First-principles data

orthorhombic BaPtAl2 (No. 63), (001) face, 3.7 Å slab; HSE06 hybrid DFT; computed energy gap: 0.0 eV
W2Mo8Cr (C2/m), (100) surface, 7.6 Å film; r2SCAN meta-GGA; computed energy gap: 0.0 eV
Rb3O4F (I4/mmm), (100) surface, 10.1 Å film; DFT (PBEsol); computed energy gap: 0.0 eV
cubic ScRu2Bi (No. 225), (110) face, 6.8 Å slab; HSE06 hybrid DFT; computed energy gap: 0.0 eV
tetragonal Co2PdSi2 (No. 127); HSE06 hybrid DFT; computed energy gap: 0.0 eV
rhombohedral FeCo3Ni3 (No. 160), (11-20) face, 4.9 Å slab; optPBE-vdW; computed energy gap: 0.0 eV
monoclinic ordered HgSe0.2Te0.8 (No. 8), (010) face, 6.8 Å slab; HSE06 hybrid DFT; computed energy gap: 1.3 eV
monoclinic ordered CaZn0.5Cd0.5As0.75P0.25 (No. 6); HSE06 hybrid DFT; computed energy gap: 1.1 eV
UB2O6 (C2), sheet, 2 layers; HSE06+D3(BJ); computed energy gap: 4.9 eV
NaSrBi, film with its surfaces parallel to the (10-10) planes, ca. 7 Å thick, in the ordered crystal's own setting, outermost Sr sites occupied by Ba; GW (G0W0@r2SCAN); computed energy gap: 1.0 eV
triclinic MgCdZn4S2Se4 (No. 1); DFT-LDA; computed energy gap: 1.2 eV
MoTlOCl4 (C2); MS-PBEl; computed energy gap: 0.8 eV
monoclinic ordered SrPb2I2.5Br3.5 (No. 6); rVV10; computed energy gap: 2.1 eV
tetragonal YPt2Cu (No. 139), (100) face, 8.2 Å slab; HSE03; computed energy gap: 0.0 eV
trigonal ordered BaCd0.5Zn0.5OS (No. 156); HSE06 hybrid DFT; computed energy gap: 3.2 eV
Na3TaS4 (I-42m), (100) surface, 12.3 Å film; HISS; computed energy gap: 3.4 eV